{"compound": "the gas-phase abstraction AlH(CH3)2 + NH2 → AlH(CH2)(CH3) + NH3", "method": "transition-state theory with Eckart tunneling on PBE0-D3(BJ)//ωB97X-D3(BJ)", "remark": "overstated, as the saddle lies below the reactants", "decadic logarithm of the reaction rate constant in cm³ per molecule per second at 100 °C in the high-pressure limit": -9.2, "decadic logarithm of the reaction rate constant in cm³ per molecule per second at 200 °C in the high-pressure limit": -9.4, "decadic logarithm of the reaction rate constant in cm³ per molecule per second at 300 °C in the high-pressure limit": -9.8, "decadic logarithm of the reaction rate constant in cm³ per molecule per second at 400 °C in the high-pressure limit": -10.2}
{"compound": "gas-phase protolysis MoO2Cl2 + HN(CH3)2 → MoO2(N(CH3)2)Cl + HCl", "method": "transition-state theory with Eckart tunneling on r²SCAN-D4//ωB97X-D3(BJ)", "remark": "the same calculation in ωB97M-V missed its lab check on rates", "decadic logarithm of the reaction rate constant in cm³ per molecule per second at 100 °C in the high-pressure limit": -18.4, "decadic logarithm of the reaction rate constant in cm³ per molecule per second at 200 °C in the high-pressure limit": -17.6, "decadic logarithm of the reaction rate constant in cm³ per molecule per second at 300 °C in the high-pressure limit": -17.0, "decadic logarithm of the reaction rate constant in cm³ per molecule per second at 400 °C in the high-pressure limit": -16.6}
{"compound": "gas-phase ligand-exchange reaction BCl3 + AlH(CH3)2 → BHCl2 + Al(CH3)2Cl", "method": "transition-state theory with Eckart tunneling on PW6B95-D3(BJ)//ωB97X-D3(BJ)", "remark": "not checked against measurements; in ωB97M-V at 300 °C it's limited by collisions, so only an upper bound; overstated, as the saddle lies below the reactants", "decadic logarithm of the reaction rate constant in cm³ per molecule per second at 100 °C in the high-pressure limit": -9.5, "decadic logarithm of the reaction rate constant in cm³ per molecule per second at 200 °C in the high-pressure limit": -9.4, "decadic logarithm of the reaction rate constant in cm³ per molecule per second at 300 °C in the high-pressure limit": -9.4, "decadic logarithm of the reaction rate constant in cm³ per molecule per second at 400 °C in the high-pressure limit": -9.3}
{"compound": "gas-phase ligand-exchange reaction WCl5 + Zn(C2H5)2 → W(C2H5)Cl4 + Zn(C2H5)Cl", "method": "transition-state theory with Eckart tunneling on r²SCAN-D4//ωB97X-D3(BJ)", "remark": "not checked against measurements; overstated, as the saddle lies below the reactants; strong spin-orbit coupling is left out", "decadic logarithm of the reaction rate constant in cm³ per molecule per second at 100 °C in the high-pressure limit": -13.0, "decadic logarithm of the reaction rate constant in cm³ per molecule per second at 200 °C in the high-pressure limit": -13.6, "decadic logarithm of the reaction rate constant in cm³ per molecule per second at 300 °C in the high-pressure limit": -14.0, "decadic logarithm of the reaction rate constant in cm³ per molecule per second at 400 °C in the high-pressure limit": -14.2}
{"compound": "gas-phase reaction MoOCl4 + Si(OH)2(OSiH3)2 → MoO(OSi(OH)(OSiH3)2)Cl3 + HCl", "system": "second reactant: a molecular model of a geminal silanol; surface modeled: silica", "method": "transition-state theory with Eckart tunneling on ωB97M-V//ωB97X-D3(BJ)", "remark": "not checked against measurements", "decadic logarithm of the reaction rate constant in cm³ per molecule per second at 100 °C in the high-pressure limit": -17.6, "decadic logarithm of the reaction rate constant in cm³ per molecule per second at 200 °C in the high-pressure limit": -17.4, "decadic logarithm of the reaction rate constant in cm³ per molecule per second at 300 °C in the high-pressure limit": -17.3, "decadic logarithm of the reaction rate constant in cm³ per molecule per second at 400 °C in the high-pressure limit": -17.1}
{"compound": "abstraction reaction SiH3Cl + H → SiH3 + HCl in the gas phase", "method": "transition-state theory with Eckart tunneling on ωB97M-V//ωB97X-D3(BJ)", "remark": "a lower saddle may exist", "decadic logarithm of the reaction rate constant in cm³ per molecule per second at 100 °C in the high-pressure limit": -22.4, "decadic logarithm of the reaction rate constant in cm³ per molecule per second at 200 °C in the high-pressure limit": -19.8, "decadic logarithm of the reaction rate constant in cm³ per molecule per second at 300 °C in the high-pressure limit": -18.1, "decadic logarithm of the reaction rate constant in cm³ per molecule per second at 400 °C in the high-pressure limit": -16.9}
{"compound": "gas-phase silylation Ni(CH2CHCH2)Cp + SiH4 → Ni(CH2CHCH2)(SiH3) + CpH", "method": "transition-state theory with Eckart tunneling on PW6B95-D3(BJ)//ωB97X-D3(BJ)", "remark": "not checked against measurements; part of the path wasn't followed, so the barrier may be higher", "decadic logarithm of the reaction rate constant in cm³ per molecule per second at 100 °C in the high-pressure limit": -30.7, "decadic logarithm of the reaction rate constant in cm³ per molecule per second at 200 °C in the high-pressure limit": -26.4, "decadic logarithm of the reaction rate constant in cm³ per molecule per second at 300 °C in the high-pressure limit": -24.0, "decadic logarithm of the reaction rate constant in cm³ per molecule per second at 400 °C in the high-pressure limit": -22.3}
{"compound": "the gas-phase reaction Al(CH3CH(CH3)O)(CH3)2 + Si(NH2)(OSiH3)3 → Al(CH3)2(NH2) + Si(OSiH3)3(OCH(CH3)2)", "system": "second reactant: a molecular model of an amino group on oxide; surface modeled: silicon oxynitride", "method": "transition-state theory with Eckart tunneling on PW6B95-D3(BJ)//ωB97X-D3(BJ)", "remark": "not checked against measurements; overstated, as the saddle lies below the reactants", "decadic logarithm of the reaction rate constant in cm³ per molecule per second at 100 °C in the high-pressure limit": -10.2, "decadic logarithm of the reaction rate constant in cm³ per molecule per second at 200 °C in the high-pressure limit": -10.3, "decadic logarithm of the reaction rate constant in cm³ per molecule per second at 300 °C in the high-pressure limit": -10.9, "decadic logarithm of the reaction rate constant in cm³ per molecule per second at 400 °C in the high-pressure limit": -11.9}
{"compound": "formation of Mo(NH2NH)(OH)F4 from MoOF4 and N2H4 via gas-phase addition", "method": "transition-state theory with Eckart tunneling on ωB97M-V//ωB97X-D3(BJ)", "remark": "not checked against measurements; may be far slower at low pressure", "decadic logarithm of the reaction rate constant in cm³ per molecule per second at 100 °C in the high-pressure limit": -23.9, "decadic logarithm of the reaction rate constant in cm³ per molecule per second at 200 °C in the high-pressure limit": -22.2, "decadic logarithm of the reaction rate constant in cm³ per molecule per second at 300 °C in the high-pressure limit": -21.0, "decadic logarithm of the reaction rate constant in cm³ per molecule per second at 400 °C in the high-pressure limit": -20.1}
{"compound": "the gas-phase ligand exchange SiH(CH3)3 + SiH2Cl2 → SiHCl(CH3)2 + SiH2ClCH3", "method": "transition-state theory with Eckart tunneling on PW6B95-D3(BJ)//ωB97X-D3(BJ)", "remark": "not checked against measurements", "decadic logarithm of the reaction rate constant in cm³ per molecule per second at 100 °C in the high-pressure limit": -45.2, "decadic logarithm of the reaction rate constant in cm³ per molecule per second at 200 °C in the high-pressure limit": -38.9, "decadic logarithm of the reaction rate constant in cm³ per molecule per second at 300 °C in the high-pressure limit": -34.7, "decadic logarithm of the reaction rate constant in cm³ per molecule per second at 400 °C in the high-pressure limit": -31.8}
{"compound": "gas-phase reaction Si(OCH3)3(CH2CH2CH3) + Si(NH2)4 → Si(NH2)3(NHSi(OCH3)2(CH2CH2CH3)) + CH3OH", "system": "second reactant: a molecular model of an amino group; surface modeled: silicon nitride", "method": "transition-state theory with Eckart tunneling on r²SCAN-D4//ωB97X-D3(BJ)", "remark": "not checked against measurements", "decadic logarithm of the reaction rate constant in cm³ per molecule per second at 100 °C in the high-pressure limit": -30.5, "decadic logarithm of the reaction rate constant in cm³ per molecule per second at 200 °C in the high-pressure limit": -27.6, "decadic logarithm of the reaction rate constant in cm³ per molecule per second at 300 °C in the high-pressure limit": -25.7, "decadic logarithm of the reaction rate constant in cm³ per molecule per second at 400 °C in the high-pressure limit": -24.2}
{"compound": "gas-phase protolysis Cu(acac)2 + N2H4 → Cu(NH2NH)(acac) + Hacac", "system": "Hacac: acetylacetone (enol), acac: acetylacetonate", "method": "transition-state theory with Eckart tunneling on r²SCAN-D4//ωB97X-D3(BJ)", "remark": "the same calculation in ωB97M-V missed its lab check on rates", "decadic logarithm of the reaction rate constant in cm³ per molecule per second at 100 °C in the high-pressure limit": -19.8, "decadic logarithm of the reaction rate constant in cm³ per molecule per second at 200 °C in the high-pressure limit": -18.6, "decadic logarithm of the reaction rate constant in cm³ per molecule per second at 300 °C in the high-pressure limit": -17.8, "decadic logarithm of the reaction rate constant in cm³ per molecule per second at 400 °C in the high-pressure limit": -17.1}
{"compound": "gas-phase protolysis Mo(N(CH3)2)4 + HCl → Mo(N(CH3)2)3Cl + HN(CH3)2", "method": "transition-state theory with Eckart tunneling on ωB97M-V//ωB97X-D3(BJ)", "remark": "this method missed its lab check on rates; overstated, as the saddle lies below the reactants", "decadic logarithm of the reaction rate constant in cm³ per molecule per second at 100 °C in the high-pressure limit": -11.0, "decadic logarithm of the reaction rate constant in cm³ per molecule per second at 200 °C in the high-pressure limit": -11.1, "decadic logarithm of the reaction rate constant in cm³ per molecule per second at 300 °C in the high-pressure limit": -11.2, "decadic logarithm of the reaction rate constant in cm³ per molecule per second at 400 °C in the high-pressure limit": -11.3}
{"compound": "vapor-phase conversion of Si(CH3)3(N(CH3)2) to SiH(CH3)2(N(CH3)2) through ligand exchange with BH3 (coproduct BH2CH3)", "method": "transition-state theory with Eckart tunneling on PBE0-D3(BJ)//ωB97X-D3(BJ)", "remark": "not checked against measurements", "decadic logarithm of the reaction rate constant in cm³ per molecule per second at 100 °C in the high-pressure limit": -18.2, "decadic logarithm of the reaction rate constant in cm³ per molecule per second at 200 °C in the high-pressure limit": -17.5, "decadic logarithm of the reaction rate constant in cm³ per molecule per second at 300 °C in the high-pressure limit": -17.0, "decadic logarithm of the reaction rate constant in cm³ per molecule per second at 400 °C in the high-pressure limit": -16.6}
{"compound": "abstraction reaction MoOCl3 + H → MoOCl2 + HCl in the gas phase", "method": "transition-state theory with Eckart tunneling on PW6B95-D3(BJ)//ωB97X-D3(BJ)", "remark": "not checked against measurements", "decadic logarithm of the reaction rate constant in cm³ per molecule per second at 100 °C in the high-pressure limit": -12.4, "decadic logarithm of the reaction rate constant in cm³ per molecule per second at 200 °C in the high-pressure limit": -12.0, "decadic logarithm of the reaction rate constant in cm³ per molecule per second at 300 °C in the high-pressure limit": -11.7, "decadic logarithm of the reaction rate constant in cm³ per molecule per second at 400 °C in the high-pressure limit": -11.5}
{"compound": "silylation channel of the gas-phase Al(CH3)3 + SiH4 reaction leading to Al(SiH3)(CH3)2 + CH4", "method": "transition-state theory with Eckart tunneling on PW6B95-D3(BJ)//ωB97X-D3(BJ)", "remark": "not checked against measurements", "decadic logarithm of the reaction rate constant in cm³ per molecule per second at 100 °C in the high-pressure limit": -29.5, "decadic logarithm of the reaction rate constant in cm³ per molecule per second at 200 °C in the high-pressure limit": -26.1, "decadic logarithm of the reaction rate constant in cm³ per molecule per second at 300 °C in the high-pressure limit": -23.7, "decadic logarithm of the reaction rate constant in cm³ per molecule per second at 400 °C in the high-pressure limit": -21.9}
{"compound": "gas-phase abstraction reaction of SiH2Cl2 with CH3 to give SiH2Cl and CH3Cl", "method": "transition-state theory with Eckart tunneling on ωB97M-V//ωB97X-D3(BJ)", "decadic logarithm of the reaction rate constant in cm³ per molecule per second at 100 °C in the high-pressure limit": -31.6, "decadic logarithm of the reaction rate constant in cm³ per molecule per second at 200 °C in the high-pressure limit": -27.4, "decadic logarithm of the reaction rate constant in cm³ per molecule per second at 300 °C in the high-pressure limit": -24.7, "decadic logarithm of the reaction rate constant in cm³ per molecule per second at 400 °C in the high-pressure limit": -22.7}
{"compound": "the gas-phase ligand exchange Ru(C2H5)Cp(CO)2 + AlH3 → RuH(C2H5)(CO)2 + AlH2Cp", "method": "transition-state theory with Eckart tunneling on PW6B95-D3(BJ)//ωB97X-D3(BJ)", "remark": "not checked against measurements", "decadic logarithm of the reaction rate constant in cm³ per molecule per second at 100 °C in the high-pressure limit": -20.1, "decadic logarithm of the reaction rate constant in cm³ per molecule per second at 200 °C in the high-pressure limit": -18.5, "decadic logarithm of the reaction rate constant in cm³ per molecule per second at 300 °C in the high-pressure limit": -17.6, "decadic logarithm of the reaction rate constant in cm³ per molecule per second at 400 °C in the high-pressure limit": -17.0}
{"compound": "gas-phase ligand exchange Pt(MeCp)(CH3)3 + AlH3 → PtH(MeCp)(CH3)2 + AlH2(CH3)", "method": "transition-state theory with Eckart tunneling on ωB97M-V//ωB97X-D3(BJ)", "remark": "not checked against measurements", "decadic logarithm of the reaction rate constant in cm³ per molecule per second at 100 °C in the high-pressure limit": -20.0, "decadic logarithm of the reaction rate constant in cm³ per molecule per second at 200 °C in the high-pressure limit": -18.9, "decadic logarithm of the reaction rate constant in cm³ per molecule per second at 300 °C in the high-pressure limit": -18.1, "decadic logarithm of the reaction rate constant in cm³ per molecule per second at 400 °C in the high-pressure limit": -17.5}
{"compound": "the gas-phase oxidative addition MoCl4 + N2H4 → Mo(NH2)2Cl4", "method": "transition-state theory with Eckart tunneling on PW6B95-D3(BJ)//ωB97X-D3(BJ)", "remark": "the same calculation in ωB97M-V missed its lab check on rates; needs a change of spin, so may be far slower; may be far slower at low pressure", "log10 of the high-pressure-limit rate constant (cm³ molecule⁻¹ s⁻¹) for the triplet pathway at 100 °C": -21.4, "log10 of the high-pressure-limit rate constant (cm³ molecule⁻¹ s⁻¹) for the triplet pathway at 200 °C": -19.9, "log10 of the high-pressure-limit rate constant (cm³ molecule⁻¹ s⁻¹) for the triplet pathway at 300 °C": -18.9, "log10 of the high-pressure-limit rate constant (cm³ molecule⁻¹ s⁻¹) for the triplet pathway at 400 °C": -18.1}
{"compound": "gas-phase ligand-exchange reaction BBr3 + SiH3N(CH3)2 → BBr2N(CH3)2 + SiH3Br", "method": "transition-state theory with Eckart tunneling on ωB97M-V//ωB97X-D3(BJ)", "remark": "not checked against measurements; overstated, as the saddle lies below the reactants", "decadic logarithm of the reaction rate constant in cm³ per molecule per second at 100 °C in the high-pressure limit": -11.4, "decadic logarithm of the reaction rate constant in cm³ per molecule per second at 200 °C in the high-pressure limit": -12.4, "decadic logarithm of the reaction rate constant in cm³ per molecule per second at 300 °C in the high-pressure limit": -13.0, "decadic logarithm of the reaction rate constant in cm³ per molecule per second at 400 °C in the high-pressure limit": -13.4}
{"compound": "gas-phase silylation Ru(CH3)Cp(CO)2 + Si2H6 → Ru(SiH3)Cp(CO)2 + SiH3CH3", "method": "transition-state theory with Eckart tunneling on PBE0-D3(BJ)//ωB97X-D3(BJ)", "remark": "not checked against measurements; part of the path wasn't followed, so the barrier may be higher", "decadic logarithm of the reaction rate constant in cm³ per molecule per second at 100 °C in the high-pressure limit": -35.0, "decadic logarithm of the reaction rate constant in cm³ per molecule per second at 200 °C in the high-pressure limit": -30.8, "decadic logarithm of the reaction rate constant in cm³ per molecule per second at 300 °C in the high-pressure limit": -28.1, "decadic logarithm of the reaction rate constant in cm³ per molecule per second at 400 °C in the high-pressure limit": -26.1}
{"compound": "gas-phase ligand exchange Pt(MeCp)(CH3)3 + SiH2I2 → Pt(MeCp)(CH3)2I + SiH2ICH3", "method": "transition-state theory with Eckart tunneling on PBE0-D3(BJ)//ωB97X-D3(BJ)", "remark": "not checked against measurements; part of the path wasn't followed, so the barrier may be higher", "decadic logarithm of the reaction rate constant in cm³ per molecule per second at 100 °C in the high-pressure limit": -34.2, "decadic logarithm of the reaction rate constant in cm³ per molecule per second at 200 °C in the high-pressure limit": -30.5, "decadic logarithm of the reaction rate constant in cm³ per molecule per second at 300 °C in the high-pressure limit": -28.1, "decadic logarithm of the reaction rate constant in cm³ per molecule per second at 400 °C in the high-pressure limit": -26.4}
{"compound": "the gas-phase reaction Al(CH3CH(CH3)O)(CH3)2 + SiH3OH → Al(CH3CH(CH3)O)(OSiH3)(CH3) + CH4", "system": "second reactant: a molecular model of a lone silanol, in its smallest model; surface modeled: silica", "method": "transition-state theory with Eckart tunneling on ωB97M-V//ωB97X-D3(BJ)", "remark": "not checked against measurements; overstated, as the saddle lies below the reactants", "decadic logarithm of the reaction rate constant in cm³ per molecule per second at 100 °C in the high-pressure limit": -13.7, "decadic logarithm of the reaction rate constant in cm³ per molecule per second at 200 °C in the high-pressure limit": -14.2, "decadic logarithm of the reaction rate constant in cm³ per molecule per second at 300 °C in the high-pressure limit": -14.4, "decadic logarithm of the reaction rate constant in cm³ per molecule per second at 400 °C in the high-pressure limit": -14.6}